Task: estimate the optB88-vdW//rev-vdW-DF2 result for BH on Ru(10-15) (surface cell area 1.35 nm²) (remark: lies above a mixture of thinner and denser layers in rev-vdW-DF2).
Answer: mean formation energy per adsorbate (8.9 per nm², against BH3(g) and H2(g)) -1.81 eV

Q: What does RPBE//rev-vdW-DF2 give for an adlayer of CH3O on Si-terminated PtSi(011) (axes b < a < c) (1.58 nm² cell) (remark: not checked against measurements)?
A: The mean formation energy per adsorbate (0.6 per nm², against CH4(g), H2O(g) and H2(g)) is 0.09 eV, the mean formation energy per adsorbate (2.5 per nm², against CH4(g), H2O(g) and H2(g)) is 0.08 eV, the mean formation energy per adsorbate (3.8 per nm², against CH4(g), H2O(g) and H2(g)) is 0.09 eV and the mean formation energy per adsorbate (5.1 per nm², against CH4(g), H2O(g) and H2(g)) is 0.09 eV.